With r2SCANh, we obtain for CaSO₄ (Pmn2₁) a calculated minimum vertical band gap of 8.099 eV.
Calculations on Pt3S8 (R-3) with r2SCAN+D3(BJ)-ATM yield a cell volume per atom of 18.0 Å³ per atom.
Calculations on CsK₂BiF₆ (R3) (external pressure of 1.5 GPa) with DFT (PBEsol) yield a static relative permittivity of 6.3.
With DFT (r2SCAN), we obtain for RuSn₂ (I4/mcm) (under biaxial strain of +2% in the (110) plane, other dimensions fixed) a mean distance to the closest neighbouring atom of 2.817 Å, a shortest bond length from Sn to its first coordination sphere of 2.807 Å and a maximum first-shell Sn–neighbour separation r_max of 3.626 Å.